Cs2PbBr4 (space group C2/m), (100) facet, 12.5 Å film by HSE06 → electron affinity χ 2.10 eV
Ti3InN (space group Cmmm), neutral vacant nitrogen site (Va(N)), 30-atom cell, from the pure elements by PET-MAD-S 1.6 (machine-learned potential) → defect formation enthalpy ΔH_f 5.02 eV
RuCuZn2 (space group Fm-3m) by PBEsol → elastic constant C44 103.8 GPa, Poisson's ratio (Hill) 0.355
MoGeO2 (space group R-3m), (11-20) facet, 8.4 Å film by PBEsol → surface energy per unit area 1.20 J m⁻²
TiPd2Au4 (space group C2/m), (100) surface, 4.5 Å film by BLYP (remark: doubtful: it includes the strain energy of another functional's geometry) → surface energy per unit area 0.81 J m⁻²
ZrPdNiSn (space group F-43m) by SevenNet-0 (machine-learned potential) → minimum optical phonon frequency ω_min at the Γ point (imaginary modes negative) 48.20 cm-1
Hf2V3Rh (space group R-3m), neutral V-on-Hf antisite, 24-atom cell by optB88-vdW → density of states within about 0.4 eV of the Fermi energy 0.987 states/eV per atom
ThCd2 (space group P6/mmm), (11-20) facet, 7.5 Å film by r2SCAN → surface energy per unit area 1.04 J m⁻²
HfNiSi2 (space group P4/nmm), (100) facet, 3.7 Å film by r2SCAN → work function Φ 4.59 eV
YSc5InN7 (space group Cm), neutral lithium in an interstitial position (Li(i)), 28-atom cell, from the pure elements by MACE-MPA-0 (machine-learned potential) → defect formation enthalpy ΔH_f 2.00 eV
ReAgF6 (space group R-3) by PBEsol → lattice constant a 5.392 Å, lattice parameter c 15.22 Å
Ga8Ge (space group C2/m), gallium-site tin (Sn(Ga)) (next to 8 Ga and 1 Ge), 1 in 24 by PBEsol → density of states within about 0.4 eV of the Fermi energy 0.424 states/eV per atom
RbPd2F5 (space group Imma) by r2SCAN → lattice constant a 6.038 Å, lattice constant b 7.849 Å, lattice parameter c 11.25 Å
Mg8Pt2Bi3 (space group Cmmm), neutral vacant bismuth site (Va(Bi)) (11-fold site), 26-atom cell by revTPSS → density of states within about 0.4 eV of the Fermi energy 0.340 states/eV per atom
CrRu3 (space group P6_3/mmc) by HSE06 → calculated electronic band gap 0.00 eV
Nb3Al2C (space group P4_132), niobium-site manganese (Mn(Nb)), 1 in 12 by HSEsol (remark: doubtful: the moment doesn't fit the electron count, so bands are partly filled on this k-mesh) → calculated ε(lowest unoccupied) − ε(highest occupied) 0.000 eV, total spin magnetic moment of the cell 3 μ_B, max. atomic spin moment m_s 3.691 μ_B